DFT results

the titanium beryllium arsenide TiBeAs [I4/mmm] was studied in r²SCAN, where its shear modulus G equals 68 GPa and its Young's modulus of elasticity equals 175 GPa.
Within r²SCAN, the Mn-Be compound MnBe₂ [P6₃/mmc] is found to have a bulk elastic modulus of 101 GPa.